Calculated properties

diamond (Fd-3m) with Al on 0.781% of the C sites (1.4×10²¹ cm⁻³), periodic array of neutral dopants, at the undoped r2SCAN lattice, no spin-orbit coupling
functional: LAK on r2SCAN geometries
remark: not checked against measurements; its carriers are neither clearly free nor bound; the valence band edge is ill-defined
theoretical average position of the spin-minority impurity-derived gap band with respect to the valence band top: 0.34 eV
theoretical E$_{min}$ − E$_{V}$ for the minority-spin impurity band in the band gap: 0.19 eV
theoretical top of the spin-down (minority) in-gap impurity band, referenced to the valence band top: 0.57 eV
occupancy of the minority-spin in-gap impurity band: 56 %
Al character of the minority-spin in-gap impurity band: 13 %
degree of localisation of the minority-spin in-gap impurity band on the atoms neighbouring Al: 33 %

AlN (hexagonal, P63mc) with 2.78% Pb occupancy on the Al site (1.3×10²¹ cm⁻³), periodic dopants in charge state q = 0, undoped lattice parameters from r2SCAN, w/o SOC
functional: TASK on r2SCAN geometries
remark: not checked against measurements
theoretical average position of the spin-minority impurity-derived gap band with respect to the valence band top: 3.66 eV
theoretical E$_{min}$ − E$_{V}$ for the minority-spin impurity band in the band gap: 3.49 eV
theoretical top of the spin-down (minority) in-gap impurity band, referenced to the valence band top: 3.75 eV
occupancy of the minority-spin in-gap impurity band: 0.0 %
Pb character of the minority-spin in-gap impurity band: 36 %
degree of localisation of the minority-spin in-gap impurity band on the atoms neighbouring Pb: 53 %

C-doped AlSb (F-43m, 6.25% of Al sites substituted, 1.1×10²¹ cm⁻³), regular array of uncharged dopant atoms, r2SCAN+rVV10-optimized cell of the undoped host, spin-orbit effects omitted
functional: TASK on r2SCAN geometries
remark: not checked against measurements
theoretical average position of the spin-minority impurity-derived gap band with respect to the valence band top: 1.11 eV
theoretical E$_{min}$ − E$_{V}$ for the minority-spin impurity band in the band gap: 0.76 eV
theoretical top of the spin-down (minority) in-gap impurity band, referenced to the valence band top: 1.22 eV
occupancy of the minority-spin in-gap impurity band: 8 %
C character of the minority-spin in-gap impurity band: 17 %
degree of localisation of the minority-spin in-gap impurity band on the atoms neighbouring C: 52 %